r2SCAN+rVV10 gives a surface Hf atom (bonded to 6 O, and to Cl of the adsorbate; 1.6 Å below the adsorbate-free surface's top heavy atom; one of 2 alike) beside intact adsorbed AlMeCl2 on hydroxylated monoclinic HfO2(-111), with 2.3 terminal OH and 2.3 bridging OH per nm² (coverage 0.76 per nm²) (remark: a bond of the surface opens) a smallest bonded Hf–O distance of 2.01 Å, a length of the longest hafnium–oxygen bond of 2.27 Å and a distance from surface Hf to the bonded Cl atom of the adsorbate of 2.58 Å.